Si (Fd-3m), interstitial Co at the coherent twin boundary on (111), charge +1
functional: PBEsol on r2SCAN geometries
remark: not checked against measurements
segregation energy at the lowest-energy site in the fault (negative = bound): 0.007 eV
segregation energy at the lowest-energy site near the fault (negative = bound): -0.005 eV

cubic wolfram (W) (No. 229), F in an interstitial site at the coherent twin boundary with (112) twin plane
functional: RPBE on r2SCAN geometries
remark: not checked against measurements; may not be converged with the cell's size
segregation energy at the lowest-energy site in the fault (negative = bound): -1.371 eV

TiN (Fm-3m), Cr on Ti's site at the top of the slip by 1/2[1-10] on (110)
functional: r²SCAN
remark: not checked against measurements
segregation energy at the site closest to the fault plane (negative = bound): -0.270 eV

GaN (P63mc), Sb on N's site at the I2 stacking fault on (0001), charge 0
functional: PBEsol on r2SCAN geometries
remark: not checked against measurements
segregation energy at the site closest to the fault plane (negative = bound): -0.108 eV

RuAl (Pm-3m), Pt on Ru's site at the top of the slip by [001] on (110)
functional: RPBE on r2SCAN geometries
remark: not checked against measurements; the reference site may not be converged; the straight path's top, though a path that relaxes sideways is lower
segregation energy at the site closest to the fault plane (negative = bound): 0.201 eV
segregation energy at the lowest-energy site near the fault (negative = bound): -0.016 eV

Cu in place of one Mo atom in the top plane of the Mo(111) surface
functional: r2SCAN+rVV10 on rescaled rev-vdW-DF2 geometries
remark: the same calculation in rev-vdW-DF2 missed its lab check on pure metals; reference state: run without spin, though it may be magnetic
impurity segregation energy, E(this site) − E(same site type 5.2 Å deep): -1.64 eV

cubic IrAl intermetallic (No. 221), Zr_Al at the (110) APB, 1/2[11̄1] translation, with the structure then moved off ideal parallel to the fault plane
functional: r²SCAN
remark: not checked against measurements
segregation energy at the site closest to the fault plane (negative = bound): -0.738 eV

cubic indium monophosphide (InP) (No. 216), Y_In at the (110) APB, translated along the interface relative to the ideal geometry, total charge 0
functional: HSE06 on r2SCAN geometries
remark: not checked against measurements; the reference site may not be converged
segregation energy at the site closest to the fault plane (negative = bound): 0.875 eV
segregation energy at the lowest-energy site near the fault (negative = bound): -0.122 eV